Calculated properties

Task: estimate the r2SCAN+rVV10 result for a surface Al atom (bonded to 6 Ni and 4 Al, and to Cl and W of the adsorbate; 0.1 Å above the adsorbate-free surface's top heavy atom) beside intact adsorbed WCl6 on bare NiAl (110) substrate (surface coverage 1.08 nm⁻²) (remark: partly dissociated, with a bond stretched by over 18%; may be in another magnetic state; at best metastable, as a reacted form is lower).
Answer: length of the shortest aluminum–nickel bond 2.46 Å, longest Al–Ni bond length 2.57 Å, lower end of the Al–Al bond-length range 2.88 Å, maximum bond distance r$_{max}$(Al–Al) 3.02 Å, substrate–adsorbate bond distance d(Al–Cl) 2.35 Å and substrate–adsorbate bond distance d(Al–W) 3.04 Å